First-principles data

Calculations on orthorhombic Ca-Mg-Bi compound Ca2MgBi2 (Cmc21) with GW (G0W0 from r2SCAN) yield a computed direct gap E_g^dir of 1.33 eV, a quasiparticle weight at the valence band maximum of 0.77, a quasiparticle weight at the conduction band minimum of 0.76, a computed band gap in the presence of spin-orbit coupling of 0.68 eV and a computed direct gap E_g,dir with spin-orbit coupling included of 0.93 eV.